Relaxed structures from a DFT study of interstitial H near the interface of monoclinic HfO2(001) on amorphous SiO2

They can include metastable forms and reference structures, such as a clean host or a free molecule. Learned potentials proposed many of the starting structures, and made any amorphous part.

A periodic cell (HHf100O356Si78, charge +1), relaxed in HSE06:
535
Lattice="11.5873 11.5557 0 -11.3424 11.5557 0 0 0 26.6217" pbc="T T T"
O 0.54 4.088 0.026
O -0.959 1.816 0.113
O 1.074 6.73 0.078
O 2.843 8.562 0.118
O -3.533 8.829 0.11
O 7.944 8.835 0.103
O -8.009 11.33 0.093
O 3.437 11.3 0.085
O -0.842 13.383 0.115
O 0.656 15.633 0.057
O 3.008 20.197 0.092
O 1.307 18.293 0.214
O -5.173 15.723 0.318
O 6.283 15.694 0.307
O -1.817 5.302 0.507
O 0.576 9.335 0.535
O 2.904 13.835 0.515
O -8.545 13.868 0.509
O -1.698 16.851 0.525
O 0.722 20.864 0.511
O -3.888 11.796 0.644
O 7.586 11.807 0.618
O 5.446 7.062 0.678
Hf -5.778 11.389 0.702
Hf 5.699 11.413 0.682
O -6.017 7.001 0.766
Hf -1.499 9.022 0.982
Hf 3.658 18.329 0.954
Hf -1.33 20.57 0.974
Hf 3.618 6.856 1.134
Hf 0.794 2.225 1.219
Hf -3.707 4.481 1.245
Hf 0.91 13.79 1.225
Hf -3.565 16.039 1.256
Hf -2.217 12.343 1.415
Hf 9.25 12.34 1.414
Hf -6.59 14.747 1.409
Hf 4.848 14.743 1.39
Hf 0.094 5.57 1.592
Hf -9.05 10.095 1.554
Hf 2.407 10.119 1.564
Hf 0.258 17.142 1.587
Hf -4.651 7.975 1.679
Hf 6.841 7.999 1.673
O 3.683 4.938 1.785
O -10.136 11.874 1.775
O 1.325 11.866 1.786
O -3.025 14.235 1.82
O 8.445 14.24 1.812
O 3.738 16.448 1.758
O -5.608 9.717 1.895
O 5.867 9.73 1.896
O -0.827 7.354 1.997
O -0.708 18.909 2.009
O -1.335 10.685 2.402
O 10.134 10.687 2.402
O -5.866 13.008 2.376
O 5.595 12.998 2.361
O 0.912 3.788 2.528
O -3.711 6.162 2.458
O 1.032 15.331 2.545
O -3.605 17.726 2.455
O -8.176 8.358 2.57
O 3.317 8.358 2.578
O -0.63 1.746 2.737
O -2.848 8.663 2.719
O 8.611 8.664 2.716
O -0.512 13.296 2.743
O 1.712 6.294 2.754
O -7.593 10.966 2.776
O 3.862 10.953 2.789
O -5.027 15.567 2.833
O 6.432 15.57 2.823
O 1.809 17.825 2.819
O -1.136 5.114 3.217
O -7.802 14.416 3.221
O 3.67 14.405 3.227
O -1.017 16.669 3.225
O 1.267 9.736 3.275
O -3.187 12.114 3.295
O 8.268 12.109 3.283
O 1.379 21.295 3.268
O 5.843 7.552 3.441
O -5.569 7.576 3.498
Hf 2.621 4.619 3.697
Hf -1.977 6.972 3.713
Hf -11.117 11.556 3.657
Hf 0.338 11.559 3.666
Hf -4.186 13.843 3.703
Hf 7.273 13.846 3.692
Hf 2.748 16.171 3.7
Hf -1.838 18.523 3.715
Hf -6.624 9.346 3.752
Hf 4.861 9.361 3.765
Hf -7.366 12.61 4.036
Hf 4.096 12.612 4.039
Hf -2.798 10.299 4.108
Hf 8.68 10.3 4.106
Hf 1.899 19.486 4.135
Hf -0.603 3.343 4.165
Hf -5.147 5.683 4.181
Hf 1.758 7.933 4.152
Hf -0.478 14.909 4.163
Hf -5.022 17.235 4.183
O -9.398 12.346 4.409
O 2.064 12.34 4.413
O -2.603 3.035 4.508
O 4.322 5.382 4.485
O -4.807 10.031 4.461
O 6.67 10.006 4.47
O -2.48 14.595 4.513
O 4.448 16.941 4.481
O -0.236 7.55 4.564
O -0.109 19.112 4.566
O -0.914 10.552 5.048
O 10.554 10.56 5.046
O -5.475 12.875 5.041
O 5.991 12.872 5.033
O 1.312 3.641 5.093
O -3.241 5.932 5.112
O 1.434 15.192 5.102
O -3.124 17.491 5.112
O -7.815 8.251 5.161
O 3.643 8.259 5.155
O -0.303 1.472 5.336
O -7.083 10.726 5.346
O -0.183 13.021 5.338
O 2.066 6.08 5.392
O -2.506 8.383 5.367
O 4.394 10.726 5.354
O -4.731 15.34 5.39
O 6.736 15.333 5.385
O 2.195 17.632 5.412
O -2.378 19.943 5.37
O 1.363 8.966 5.923
O -3.18 11.295 5.928
O 8.287 11.303 5.919
O -7.741 13.609 5.898
O 3.723 13.601 5.901
O 1.491 20.528 5.916
O -0.963 4.384 5.95
O 5.957 6.612 6.034
O -0.839 15.942 5.955
O -5.503 6.585 6.051
Hf 1.602 1.738 6.29
Hf -5.18 10.961 6.302
Hf 6.292 10.963 6.307
Hf 1.721 13.294 6.291
Hf -0.481 20.175 6.348
Hf -2.979 4.055 6.352
Hf 3.932 6.359 6.376
Hf -0.615 8.621 6.351
Hf -2.853 15.612 6.355
Hf 4.055 17.912 6.381
Hf -8.354 9.655 6.749
Hf -1.435 11.975 6.72
Hf 10.033 11.977 6.718
Hf -6.019 14.31 6.726
Hf 5.445 14.309 6.723
Hf 0.774 5.066 6.792
Hf -3.765 7.347 6.796
Hf 3.112 9.658 6.753
Hf 0.902 16.622 6.794
Hf -3.637 18.907 6.795
O -9.322 11.447 7.04
O 2.141 11.444 7.04
O 4.377 4.541 7.143
O -4.747 9.122 7.101
O 6.726 9.128 7.108
O -2.368 13.792 7.135
O 9.099 13.793 7.134
O 4.493 16.088 7.141
O -0.147 6.855 7.233
O -0.02 18.412 7.237
O -0.584 10.275 7.645
O -0.46 21.833 7.643
O 1.654 3.354 7.707
O -5.133 12.605 7.66
O 6.334 12.604 7.658
O 1.776 14.908 7.712
O -2.891 5.653 7.766
O -7.461 7.957 7.766
O 4.005 7.957 7.763
O -2.769 17.212 7.765
O 0.109 1.288 7.947
O -6.676 10.517 7.931
O 4.79 10.516 7.933
O 0.23 12.842 7.949
O 2.45 5.916 8.028
O -2.107 8.191 8.029
O -4.316 15.178 7.995
O 7.147 15.177 7.992
O 2.576 17.469 8.038
O -1.984 19.746 8.031
O 2.013 9.301 8.506
O -2.512 11.636 8.519
O 8.95 11.635 8.514
O -7.061 13.989 8.536
O 4.406 13.986 8.536
O 2.134 20.856 8.505
O -0.306 4.706 8.612
O -0.184 16.262 8.615
O -4.794 7.035 8.678
O 6.667 7.032 8.672
Hf -5.795 8.805 8.944
Hf 5.672 8.805 8.946
Hf -10.373 11.112 8.878
Hf 1.092 11.112 8.88
Hf -3.429 13.425 8.909
Hf 8.037 13.426 8.907
Hf 3.327 4.209 8.975
Hf 3.449 15.762 8.977
Hf -1.232 6.51 9.071
Hf -1.108 18.066 9.072
Hf -6.639 12.152 9.29
Hf 4.825 12.152 9.291
Hf 0.161 2.893 9.377
Hf -4.363 5.205 9.441
Hf -2.086 9.829 9.365
Hf 9.379 9.829 9.363
Hf 0.283 14.449 9.378
Hf -4.241 16.761 9.44
Hf 2.492 7.553 9.458
Hf 2.615 19.109 9.459
O -4.073 9.537 9.728
O 7.393 9.533 9.732
O -8.634 11.815 9.665
O 2.83 11.814 9.665
O -1.824 2.436 9.869
O 0.53 7.099 9.921
O -1.703 13.991 9.87
O -6.246 16.447 9.863
O 5.22 16.447 9.861
O 0.653 18.655 9.924
O -0.206 10.135 10.201
O -0.084 21.691 10.2
O 2.024 3.183 10.303
O -4.754 12.4 10.255
O 6.711 12.401 10.253
O 2.145 14.737 10.305
O -2.498 5.374 10.392
O -7.036 7.738 10.389
O 4.43 7.738 10.388
O -2.377 16.927 10.388
O 0.469 0.993 10.547
O -6.326 10.229 10.513
O 5.141 10.23 10.514
O 0.59 12.548 10.548
O -4.004 14.846 10.533
O 7.464 14.846 10.531
O 2.836 5.604 10.631
O 2.96 17.157 10.635
O -1.769 7.914 10.725
O -1.646 19.468 10.729
O 2.114 8.829 11.104
O -2.493 10.949 11.138
O 8.971 10.952 11.134
O -7.024 13.177 11.067
O 4.441 13.178 11.066
O 2.235 20.386 11.106
O -0.21 3.869 11.251
O -0.089 15.423 11.252
O -4.747 6.116 11.511
Hf -9.021 12.767 11.53
Hf 2.443 12.767 11.53
O -4.624 17.675 11.513
Hf -2.245 3.623 11.589
Hf 4.712 5.922 11.629
Hf -4.402 10.459 11.606
Hf 7.063 10.459 11.607
Hf -2.125 15.178 11.589
Hf 4.833 17.477 11.63
Hf 0.115 8.246 11.712
Hf 0.238 19.802 11.713
Hf -0.708 11.532 11.835
Hf 10.757 11.533 11.832
Hf -5.213 13.755 11.799
Hf 6.252 13.756 11.796
Hf -7.61 9.464 11.901
Hf 3.855 9.466 11.9
Hf 1.555 4.594 12.034
Hf 1.676 16.149 12.034
O -8.445 11.137 12.339
O 3.019 11.137 12.338
Hf -3.057 7.029 12.392
O -3.943 8.757 12.373
O 7.523 8.761 12.378
Hf -2.933 18.589 12.395
O -6.332 15.414 12.49
O 5.133 15.416 12.486
O 1.462 6.868 12.572
O 1.585 18.421 12.57
O -0.449 9.833 12.706
O -0.33 21.389 12.705
O 2.543 2.893 12.847
O -1.708 13.205 12.797
O 9.758 13.207 12.793
O 2.665 14.447 12.846
O -4.138 12.227 12.879
O 7.329 12.227 12.877
O -7.461 7.701 12.995
O 4.006 7.703 12.994
O -3.727 14.625 13.042
O 7.737 14.625 13.04
O -2.117 4.942 13.085
O -6.011 10.511 13.085
O 5.452 10.512 13.087
O -1.999 16.505 13.079
O -0.984 7.068 13.176
O -10.652 12.205 13.152
O 0.813 12.206 13.154
O -0.859 18.625 13.177
O 3.286 5.388 13.268
O 3.408 16.941 13.271
Si -7.345 14.668 13.546
Si 4.121 14.669 13.542
O 0.469 4.776 13.65
Si 2.717 6.88 13.588
O -6.564 13.159 13.602
O 4.904 13.161 13.594
Si -3.095 13.259 13.648
Si 8.371 13.26 13.645
O 0.588 16.33 13.649
Si 2.838 18.433 13.589
Si -0.881 5.579 13.938
Si -0.762 17.134 13.935
Si -6.312 11.61 14.237
Si 5.153 11.615 14.235
O 1.601 9.823 14.268
O 1.719 21.373 14.266
O -3.405 6.922 14.364
O -3.272 18.488 14.371
Si -10.644 11.277 14.467
Si 0.82 11.279 14.469
O 2.305 7.407 15.062
O -0.687 11.011 15.055
O 10.779 11.014 15.056
O -7.547 11.057 15.073
O 3.914 11.075 15.074
O -7.44 15.087 15.057
O 4.024 15.078 15.055
O 2.42 18.957 15.062
O -3.149 13.236 15.27
O 8.322 13.235 15.267
O -5.209 11.806 15.386
O 6.258 11.811 15.382
O -1.056 5.378 15.537
Si 1.618 8.8 15.537
O -0.947 16.925 15.531
Si 1.731 20.349 15.535
O -2.495 9.088 15.555
O 8.958 9.107 15.571
O -9.837 11.954 15.718
O 1.621 11.958 15.723
Si -3.248 7.652 15.774
Si -3.117 19.214 15.783
O 0.075 8.647 15.963
Si -1.114 9.763 16.009
O 0.186 20.199 15.958
Si -0.993 21.326 16.014
Si -4.456 12.941 16.236
Si 7.014 12.945 16.232
Si -8.571 11.118 16.302
Si 2.893 11.131 16.305
O 6.77 7.843 16.436
O -4.702 7.868 16.419
O -5.349 14.291 16.443
O 6.128 14.301 16.434
Si -6.74 15.134 16.497
Si 4.736 15.144 16.488
O -9.011 9.589 16.675
O 2.462 9.599 16.676
O 4.777 5.148 16.811
O 4.902 16.719 16.781
O -2.457 6.866 16.98
O -2.307 18.441 16.983
Si -1.222 5.835 17.076
Si -1.088 17.391 17.068
O -1.244 10.315 17.504
O 10.24 10.326 17.51
O -7.825 14.511 17.506
O 3.661 14.529 17.51
O 0.128 6.567 17.58
O -7.942 11.868 17.571
O 3.519 11.884 17.573
O 0.282 18.098 17.555
O -6.893 7.709 17.665
O 4.564 7.707 17.654
O -4.138 12.332 17.697
O 7.327 12.332 17.692
Si -5.384 8.317 17.794
Si 6.071 8.316 17.793
Si 4.181 6.153 17.937
O -5.15 9.902 17.893
O 6.31 9.901 17.872
Si 4.322 17.705 17.933
O 2.6 6 18.106
O 2.745 17.542 18.127
O -1.45 4.665 18.217
O -1.331 16.228 18.211
Si -8.28 13.239 18.369
Si 3.195 13.26 18.371
O 1.49 1.699 18.698
Si -4.432 11.088 18.722
Si 7.028 11.083 18.709
O 1.621 13.296 18.691
Si 1.187 6.37 18.772
Si 1.322 17.916 18.767
Si -1.402 10.594 19.069
Si 10.058 10.585 19.076
O -4.809 7.688 19.187
O 6.622 7.705 19.206
O 4.923 5.687 19.294
O 5.092 17.217 19.264
O -2.995 10.704 19.381
O 8.461 10.686 19.369
O -0.596 11.939 19.427
O 10.85 11.931 19.46
O 1.328 7.718 19.633
O 1.445 19.272 19.615
Si -0.756 4.375 19.685
O 0.649 5.182 19.724
O -7.381 13.283 19.693
O 4.093 13.294 19.695
Si -0.641 15.938 19.679
O 0.766 16.738 19.722
Si 0.504 13.038 19.837
Si 0.378 1.464 19.854
O -0.712 9.399 19.924
O -5.509 11.406 19.88
O 5.946 11.395 19.863
O -0.6 20.94 19.927
O -0.443 2.834 20.001
O -0.338 14.394 19.997
Si -5.326 6.43 20.056
Si 6.106 6.448 20.073
O -4.091 5.444 20.321
O -4.004 17.011 20.33
Si 0.731 8.927 20.491
O -9.651 10.12 20.453
O 1.826 10.131 20.451
Si 0.846 20.467 20.49
Si -6.536 12.344 20.686
Si 4.943 12.35 20.68
O -1.675 4.861 20.928
O -1.572 16.43 20.912
O -10.162 12.552 21.204
O 1.308 12.568 21.185
O -5.998 6.823 21.488
O 5.446 6.835 21.517
O -5.542 13.289 21.526
O 5.961 13.274 21.512
Si -3.034 16.573 21.541
Si -3.141 5.011 21.55
Si -9.275 11.23 21.583
Si 2.199 11.254 21.57
O -7.671 11.541 21.555
O 3.802 11.555 21.552
O 0.558 8.492 22.049
O 5.347 15.75 21.994
O 0.68 20.018 22.044
O -3.605 15.152 22.137
O -6.134 15.762 22.052
O 7.872 15.151 22.156
Si -5.097 14.558 22.383
Si 6.372 14.555 22.375
Si 5.04 5.719 22.607
Si 5.157 17.255 22.567
O -3.173 6.194 22.682
O -3.069 17.743 22.686
O -9.76 10.599 23.019
O 1.703 10.639 23.01
O 3.667 17.377 23.113
O 3.547 5.85 23.181
Si 0.739 9.367 23.391
Si 0.871 20.87 23.401
O -5.463 5.833 23.857
O -0.701 9.822 23.94
O -5.247 14.016 23.914
O 6.18 14.022 23.903
O -5.35 17.422 23.901
O -0.573 21.328 23.947
Si -4.072 6.608 23.98
Si -3.94 18.174 23.994
O 7.124 8.179 24.249
O 1.678 4.544 24.292
O -4.356 8.168 24.254
O 10.276 12.216 24.326
O -1.225 12.257 24.344
O -0.316 2.963 24.419
O -0.109 14.531 24.425
O 1.835 16.215 24.364
Si 3.178 5.035 24.517
O -3.197 10.409 24.5
O 8.28 10.415 24.497
O 1.345 8.469 24.597
O -7.785 12.987 24.598
O 3.652 12.973 24.59
Si 3.342 16.718 24.563
O 1.467 19.957 24.594
O -0.74 5.51 24.739
Si 9.814 10.735 24.797
Si -1.671 10.764 24.801
O -0.622 17.049 24.761
Si -6.49 13.952 24.914
Si 4.928 13.975 24.899
O -7.154 15.428 24.936
O 4.261 15.432 24.941
Si 0.287 4.317 25.04
Si 0.459 15.903 25.067
Si -0.38 1.585 25.212
Si -0.252 13.16 25.214
O -3.307 6.033 25.293
Si -4.2 9.408 25.297
Si 7.277 9.418 25.294
O -3.183 17.592 25.303
O -5.525 10.194 25.729
O 5.944 10.194 25.723
O 1.248 12.619 25.676
O -10.199 12.661 25.668
O 3.566 17.759 25.717
O 3.151 6.019 25.817
Si -1.77 6.226 25.76
Si -1.645 17.765 25.777
H 2.148 6.174 26.037
O -1.324 7.736 25.998
Si 2.883 12.637 25.978
Si -8.564 12.657 25.985
O -1.188 19.269 26.015
Si 1.323 8.269 26.188
Si 1.512 19.77 26.19
O 9.98 10.746 26.415
O -1.501 10.752 26.418
O -6.104 13.38 26.39
O 5.33 13.37 26.37
